Al at the Σ = 9 (114)[1-10] symmetric tilt grain boundary in fcc Rh, substituting for Rh, 3.26 solute atoms per nm²
functional: PBEsol + Landauer transport
remark: the same calculation in r2SCAN missed its lab check on pure metals' clean boundaries; may not be converged
excess specific resistance relative to the clean boundary: 0.046 fΩ m²
resistance–area product (RA): 0.465 fΩ m²
electron reflection coefficient R (mean): 52.3 %
Landauer conductance divided by cross-sectional area: 1.124 ×10¹⁵ S/m²

GaAs, tantalum-for-gallium substitution, charge 0, spin 1, about Td symmetry, nucleus: Ta with 4 As at 2.52 Å, part of the defect and with the most spin
functional: DFT-HSE06
remark: transition-metal guests' couplings missed their lab check; much of the isotropic part may be the PAW potential's error; the PAW potential made test molecules' isotropic parts too large; the orbital term is left out, and may be large; the isotropic part lacks core polarization; in a test radical the isotropic part was over 25% off the all-electron value
Fermi contact term of the ¹⁸¹Ta hyperfine coupling: -132 MHz

amorphous silicon oxycarbide with 9% C and no H (modelled as Si42C10O64), reaction Si-C + CH3OH → Si-OCH3 + H-C of one molecule with one Si-C bond, at one 1.92 Å bond picked as typical, with the attacked Si bonded to 2 O and 2 C, and the leaving C to 4 Si at angles of 100°, 110° and 113° to the bond, in the product
functional: r2SCAN+rVV10
remark: the glass is a bond-switching model
Si···C separation of the attacked centre and the leaving atom: 3.25 Å
Si···O separation of the attacked centre and the guest molecule's O: 1.65 Å
distance d(O–H) between the molecule's O and the H being transferred: 3.53 Å
separation between the departing carbon and the hydrogen being transferred: 1.11 Å

tetragonal Hf0.5Zr0.5O2:Sr,W (P42/nmc, 6.25% Sr and 6.25% W relative to all cations), stress-free, one quasi-random Hf14Zr14Sr2W2O64 cell
functional: HSE06 on r2SCAN+rVV10 geometries
remark: not checked against measurements; the tetragonal cell is distorted, and is tetragonal only on average
calculated E_gap (counting any defect levels): 4.26 eV

the reaction AlH3(N(CH3)3)* → AlH3* + N(CH3)3* on Al/Ir-terminated IrAl(110) precovered with 6.8 Cl per nm², 1.02 nm² cell
functional: rev-vdW-DF2
remark: this method missed its lab check on clean surfaces' barriers; any barrier to entering the layer is left out
apparent activation barrier, referenced to the gas-phase reactant: -2.35 eV

substitutional carbon defect (C_O) near the interface of bixbyite In2O3(001) capped with amorphous Al2O3, 6.2 Å into the bixbyite In2O3 from interface 1
functional: DFT-HSE06
remark: one site in one model; a metastable level; the defect moves or rebonds away from this site; a nearby site is lower; a lower state of another sort isn't counted; includes a wider rearrangement of the stack; an unsure charge correction; this method missed its lab check
(+5/+4) charge-transition level measured from the valence-band top of bixbyite In2O3: 1.76 eV

the gas-phase abstraction WH2Cp2 + CF3 → WHCp2 + CHF3
functional: ωB97X-D3(BJ)
charge on W in the first product from Hirshfeld population analysis: 0.20 e
d(C–H) of the new bond in the second product: 1.10 Å
Mayer bond order of the new C-H bond in the second product: 0.99
Hirshfeld partial charge q(C) in the second product: 0.21 e

LiNbO3 in No. 161, LiNbO3-type structure, in biaxial tension in (11-20), equal strains in the plane, free along its normal
functional: DFT-r2SCAN
remark: past the first instability in r2SCAN
minimum phonon frequency over q-points commensurate with a small supercell at a biaxial strain of 8% (excluding acoustic modes at Γ, imaginary given as negative): 2.44 THz
minimum phonon frequency over q-points commensurate with a small supercell at a biaxial strain of 12% (excluding acoustic modes at Γ, imaginary given as negative): 1.11 THz

the aqueous oxidation of the Si-Si bond of SiH2-SiH2 in the ring SiH2(SiH2)4 (a cluster model of amorphous silicon) by peracetic acid, 3 further explicit waters, etchant at 1 mol/L, multistep oxidation
functional: ωB97M-V/C-PCM//B3LYP-D4
remark: this method missed its lab check; in ωB97M-V/SMD it lies below a neighboring minimum, so is no barrier from that side
ΔG(separated reactants → TS1) for Si-O formation with 3 H transfers at 25 °C: 103.4 kJ mol⁻¹

clean Ta(110) surface, surface Ta atom (bonded to 10 Ta, and to C of the adsorbate; level with the adsorbate-free surface's top heavy atom) beside the adsorbed product of the step AlMe2* → AlMe* + Me* (earlier: AlMe3 monomer dissociates at its bond to Me), coverage 0.81 per nm²
functional: r2SCAN ΔSCF on r2SCAN+rVV10 geometries
remark: its lab check passed, but had no case like this; the product may have lower forms
Ta 4f7/2 binding energy (referenced to the Fermi level, calibrated to one measured line): 21.93 eV
ΔBE(Ta 4f7/2) vs. the substrate peak: 0.36 eV
Ta 4f7/2 CLS in the initial-state approximation, relative to the substrate peak: 0.46 eV
screening component of the substrate-referenced tantalum 4f7/2 binding-energy shift: -0.10 eV

individual platinum atom adsorbed on the (110) surface of molybdenum under an equibiaxial compressive strain of 3%
functional: r2SCAN+rVV10
remark: this method missed its lab check on metal adatoms
adatom adsorption energy E_ads (gas-phase atom as zero, negative if bound): -6.632 eV

a-Al2O3/a-In3GaZn2O8 stack, O atom (bonded to 1 H at 0.98 Å, 1 Zn at 2.00 Å and 2 In at 2.11 to 2.50 Å; bonded to the added H; 6.6 Å into the amorphous In3GaZn2O8 from the other interface) at W on In's site with added H (charge +4; 7.1 Å into the amorphous In3GaZn2O8 from the interface) in a stack
functional: HSE06 ΔSCF
remark: atoms' shifts narrowly missed their lab check; one small model of the interface; includes a wider rearrangement of the stack
O 1s binding energy shift relative to the average inside the defect-free amorphous In3GaZn2O8: 2.65 eV

reaction Si2H6* → 2 SiH3* on Ru/Si-terminated CsCl-type RuSi(110) precovered with 3.1 PF3 per nm², 0.97 nm² cell
functional: RPBE//rev-vdW-DF2
remark: the barrier may be too low, as DFT didn't follow the whole path
reverse barrier height, Eb,rev, from products at infinite separation on the surface: 1.45 eV
apparent activation barrier, referenced to the gas-phase reactant: 0.32 eV
transition-state destabilization relative to the clean surface, both energies referenced to the gas (positive = less stable): 1.16 eV

overall reaction Ti(N(CH3)2)4(g) + 6 SiH2Cl2(g) → TiSi2(s) + 4 SiHCl3(g) + 4 CH3NCH2(g) + 6 H2(g)
functional: rev-vdW-DF2
remark: this method missed its lab check, putting depositions too far uphill
electronic energy of reaction: 4.41 eV
Gibbs reaction energy at 200 °C, all gases at 1 bar each: -0.47 eV
Gibbs reaction energy at 300 °C, all gases at 1 bar each: -1.31 eV
Gibbs reaction energy at 400 °C, all gases at 1 bar each: -2.17 eV

bare InP(110) surface, etch step COF2(g) → COF (on 1 P) + F (on 1 In) (COF2 breaking its C-F bond), 1.47 nm² cell
functional: ωB97M-V//r2SCAN+rVV10
remark: not checked against measurements; the path starts from an adduct; the saddle covers only a later part of the step
activation energy from the adsorbed state: 0.08 eV
TS energy relative to separated reactants: -0.48 eV
overall energy barrier (largest energy rise from any state to any later state): 0.08 eV

amorphous multicomponent oxide with In, Ga and Zn cations in a mole ratio of 1:1:2, Zn atom (bonded to 4 O; 3.21 Å from the defect) at an O vacancy holding one H (charge -1; as H on metal; the missing O was bonded to 1 In, 1 Ga and 1 Zn; nearest metals Ga at 1.7 Å, In at 2.2 Å, Zn at 2.4 Å, Zn at 3.1 Å and Zn at 3.2 Å)
functional: DFT-r2SCAN
remark: not checked against measurements; a learned potential made the glass; it may ionize in a larger cell; metals trap two of the electrons, and in HSE06 such forms are almost never as stable as charge +1; without the cell's charged background, about 0.2 eV higher per unit of positive charge; with the core hole its sign may differ
initial-state zinc 1s core-electron binding energy minus its mean value in the film without defects: -0.44 eV
initial-state ΔBE(Zn 1s) vs. the same atom without the defect: -0.07 eV

RhSi in No. 62, free-standing 0.46 nm thick (010) film, 3 atomic layers, 300 K, current along [100], by projection on atomic spheres
functional: DFT-r2SCAN
remark: magnetic here, unlike the bulk, perhaps spuriously; functionals differ widely on its moments
proportion of the total ballistic conductance G_bal on the Rh and Si atoms of plane 1 from the top: 35.7 %
proportion of the total ballistic conductance G_bal on the Rh and Si atoms of plane 2 from the top: 28.5 %

Nb3B4 in Immm
functional: RPBE
remark: not checked against measurements
G/A (ballistic) across (001): 0.620 ×10¹⁵ S/m²
G/A (ballistic) across (100): 0.809 ×10¹⁵ S/m²
G/A (ballistic) across (010): 0.721 ×10¹⁵ S/m²
G/A (ballistic) across (110): 0.726 ×10¹⁵ S/m²
G/A (ballistic) across (101): 0.802 ×10¹⁵ S/m²
G/A (ballistic) across (011): 0.717 ×10¹⁵ S/m²

bare (-111) surface of monoclinic ZrO2, surface O atom (bonded to 3 Zr, and to W of the adsorbate; 0.3 Å below the adsorbate-free surface's top heavy atom) beside intact adsorbed WF6, coverage 0.75 per nm²
functional: r2SCAN on r2SCAN+rVV10 geometries
remark: at best metastable, as a reacted form is lower
Bader effective charge of oxygen in the ground state: -1.18 e
Bader charge of O with the core hole (hole charge included): -0.76 e

solid Cr(C7H8)(C7H5N) (C7H8 has SMILES Cc1ccccc1, C7H5N has SMILES N#Cc1ccccc1), molecular crystal, space group Pbca, 8 formula units per primitive cell
functional: rev-vdW-DF2
remark: this method missed its lab check on differences between like compounds; probably too high, as the crystal has no thermal expansion or disorder
entropy of sublimation at 298 K and 1 bar: 205 J/(mol K)

Cl adsorbed on free-standing single-layer SnO
functional: r2SCAN+rVV10
remark: an unsure charge correction; such values missed their lab check
trap level Et − Ev (2−/−): 4.05 eV
trap depth Ec − Et (2−/−): -0.63 eV
(-1/-2) charge transition level relative to the vacuum level: -1.80 eV

gas-phase dissociation Hf(OMe)3(OSiMe3)⁻ → Hf(OMe)2(OSiMe3) + OCH3⁻
functional: ωB97M-V//ωB97X-D3(BJ)
remark: not checked against measurements; the ion is at best metastable
ΔE_diss(0 K): 3.04 eV

amorphous InGaZnO4 with 6.9 OH per nm², C atom (in C6H14O2Ti; bonded to H, O and 2 C; one of 2 alike) of the adsorbed product of the step O-H* + O-Ti(OiPr)3* → (O)2Ti(OiPr)2* + iPrOH (earlier: Ti(OiPr)4 binds at O-H and loses OiPr as iPrOH), coverage 0.86 per nm²
functional: r2SCAN ΔSCF on r2SCAN+rVV10 geometries
remark: its lab check passed, but had no case like this; one small patch, and a learned potential made the glass; the surface is metastable, as it has a lower form; the product may have lower forms
C 1s binding energy (referenced to the vacuum level of the adsorbate-free surface, calibrated to one measured line): 291.28 eV

a Ge vacancy near the interface of HfO2 on Ge(001), 7.5 Å into the Ge from interface 1, the upper (001) face of Ge against HfO2, at a site bonded to 4 Ge
functional: DFT-HSE06
remark: one site in one model; not converged with the cell's size; this method missed its lab check
effective correlation energy U_eff at charge state -2: 0.46 eV